{"formula": "Pd₆CuZn₂", "sg": "Fmmm", "xc": "PET-OMAD-S (machine-learned potential)", "remark": "without LO-TO splitting", "maximum zone-center phonon frequency (no LO-TO splitting) [1/cm]": 221}
{"formula": "ZrCo₆Si₆", "sg": "P6/mmm", "xc": "DFT-PBEsol", "remark": "without LO-TO splitting", "maximum zone-center phonon frequency (no LO-TO splitting) [1/cm]": 513}
{"formula": "HfTiFeIr", "sg": "F-43m", "xc": "DFT-PBEsol", "remark": "without LO-TO splitting", "maximum zone-center phonon frequency (no LO-TO splitting) [1/cm]": 236}
{"formula": "ScZr₄N₅", "sg": "I4/m", "xc": "DFT-PBEsol", "remark": "without LO-TO splitting", "maximum zone-center phonon frequency (no LO-TO splitting) [1/cm]": 514}
{"formula": "Ag₃Cu₄", "sg": "R-3m", "xc": "EAM (force field)", "remark": "without LO-TO splitting", "maximum zone-center phonon frequency (no LO-TO splitting) [1/cm]": 256}
{"formula": "Ta₂WAl", "sg": "P4/mmm", "xc": "PET-MAD-S 1.6 (machine-learned potential)", "remark": "without LO-TO splitting", "maximum zone-center phonon frequency (no LO-TO splitting) [1/cm]": 293}
{"formula": "Ti₃WNi₂", "sg": "P4/mmm", "xc": "PET-OMat-S (machine-learned potential)", "remark": "without LO-TO splitting", "maximum zone-center phonon frequency (no LO-TO splitting) [1/cm]": 287}
{"formula": "TaV2Ge6", "sg": "C222", "xc": "DFT-PBEsol", "remark": "without LO-TO splitting", "maximum zone-center phonon frequency (no LO-TO splitting) [1/cm]": 281}
{"formula": "In₄AlP₃Sb₂", "sg": "I-4m2", "xc": "DFT-PBEsol", "remark": "without LO-TO splitting", "maximum zone-center phonon frequency (no LO-TO splitting) [1/cm]": 337}
{"formula": "MgAg4Al2", "sg": "R-3m", "xc": "EAM (force field)", "remark": "doubtful: it relaxed to a cell whose proportions differ from the given one's by over 8%; without LO-TO splitting", "maximum zone-center phonon frequency (no LO-TO splitting) [1/cm]": 279}
{"formula": "ZrPt₂S₆", "sg": "C2/m", "xc": "SevenNet-l3i5+D3(BJ) (machine-learned potential)", "remark": "without LO-TO splitting", "maximum zone-center phonon frequency (no LO-TO splitting) [1/cm]": 337}
{"formula": "MgZr2In", "sg": "I4/mmm", "xc": "PET-OMat-S (machine-learned potential)", "remark": "without LO-TO splitting", "maximum zone-center phonon frequency (no LO-TO splitting) [1/cm]": 261}
{"formula": "Cu₅Sb", "sg": "C2/m", "xc": "SevenNet-0 (machine-learned potential)", "remark": "without LO-TO splitting", "maximum zone-center phonon frequency (no LO-TO splitting) [1/cm]": 204}
{"formula": "In₂Po₅", "sg": "C2/m", "xc": "rVV10", "remark": "without LO-TO splitting", "maximum zone-center phonon frequency (no LO-TO splitting) [1/cm]": 156}
{"formula": "Na₃Sr₂CaSb₂Bi", "sg": "Amm2", "xc": "PET-OMat-S (machine-learned potential)", "remark": "without LO-TO splitting", "maximum zone-center phonon frequency (no LO-TO splitting) [1/cm]": 195}
{"formula": "HfPt2Au", "sg": "P4/mmm", "xc": "MACE-MPA-0 (machine-learned potential)", "remark": "without LO-TO splitting", "maximum zone-center phonon frequency (no LO-TO splitting) [1/cm]": 149}
{"formula": "Sc₃PdO", "sg": "Cmcm", "xc": "SevenNet-l3i5 (machine-learned potential)", "remark": "without LO-TO splitting", "maximum zone-center phonon frequency (no LO-TO splitting) [1/cm]": 332}
{"formula": "TiPd₂Sn", "sg": "I4/mmm", "xc": "DFT-PBEsol", "remark": "without LO-TO splitting", "maximum zone-center phonon frequency (no LO-TO splitting) [1/cm]": 203}
{"formula": "Co₂Ge₃", "sg": "C2/c", "xc": "MACE-MPA-0 (machine-learned potential)", "remark": "without LO-TO splitting", "maximum zone-center phonon frequency (no LO-TO splitting) [1/cm]": 283}
{"formula": "GeAsSe", "sg": "C2/m", "xc": "PET-OMAD-S+D3(BJ) (machine-learned potential)", "remark": "without LO-TO splitting", "maximum zone-center phonon frequency (no LO-TO splitting) [1/cm]": 302}
{"formula": "MgHgI₂", "sg": "R-3m", "xc": "DFT-PBEsol", "remark": "without LO-TO splitting", "maximum zone-center phonon frequency (no LO-TO splitting) [1/cm]": 284}
{"formula": "TaNbW₄", "sg": "P-3m1", "xc": "MACE-MPA-0 (machine-learned potential)", "remark": "without LO-TO splitting", "maximum zone-center phonon frequency (no LO-TO splitting) [1/cm]": 248}
{"formula": "AgCu₉", "sg": "Pmmm", "xc": "DFT-PBEsol", "remark": "without LO-TO splitting", "maximum zone-center phonon frequency (no LO-TO splitting) [1/cm]": 249}
{"formula": "TiMnGaC", "sg": "P6₃mc", "xc": "MACE-MPA-0 (machine-learned potential)", "remark": "without LO-TO splitting", "maximum zone-center phonon frequency (no LO-TO splitting) [1/cm]": 543}